{"compound": "ordered MoS1.25Se0.5Te0.25", "system": "V_Mo[0] (next to 5 S and 1 Te) in a sheet, 36 atoms/cell", "method": "SOGGA", "remark": "doubtful", "work function φ [eV]": 4.98}
{"compound": "rock-salt neodymium phosphide", "method": "DFT-PBEsol", "formation energy [eV per atom]": -1.47}